Simulation summary

ZrHfS<sub>4</sub>, freestanding sheet, in-plane ε<sub>xx</sub> = ε<sub>yy</sub> = -2% / LDA / E<sub>strain</sub> 9.978 meV/atom / mean in-plane stress (σ<sub>xx</sub> + σ<sub>yy</sub>)/2 (negative in compression) -2.155 N/m
AlGa<sub>2</sub>P<sub>2</sub>As (Imm2, #44) / PET-OMat-S (machine-learned potential) / wavenumber of the lowest-lying optical phonon at the Brillouin zone centre (negative if imaginary) 95.94 cm⁻¹
Al<sub>3</sub>Ag<sub>3</sub>Ni (Cm, #8) / rSCAN (remark: doubtful: it includes the strain energy of another functional's geometry) / ΔE<sub>f</sub> -0.17 eV atom⁻¹
ZnCdTe<sub>2</sub> (R3m, #160), under biaxial strain of +2% in the (0001) plane / PBE / electron band mass 0.06 m_0
TaSiC<sub>2</sub> (P6<sub>3</sub>mc, #186) / PET-OMAD-S (machine-learned potential) / atomic volume 12.2 Å^3/atom
Ni<sub>4</sub>PtFe<sub>5</sub> (P4/mmm, #123), shear strain of +1.8% between the [100] and [001] directions / PBEsol / density of electronic states g(E) within roughly 0.2 eV on either side of the Fermi level 0.653 states/eV per atom / degree of spin polarisation around E<sub>F</sub> -44.32 % / maximum local spin moment 2.636 μ_B / E<sub>strain</sub> 1.614 meV/atom / σ<sub>shear</sub> 2.525 GPa
AlB<sub>3</sub>N<sub>2</sub>P<sub>2</sub> (R3m, #160), 3 GPa / PBEsol / atomic volume 9.8 Å^3/atom
SnCuO<sub>2</sub>, freestanding sheet, in-plane ε<sub>xx</sub> = ε<sub>yy</sub> = +0.75% / r²SCAN (remark: doubtful) / density of electronic states g(E) within roughly 0.2 eV on either side of the Fermi level 0.230 states/eV per atom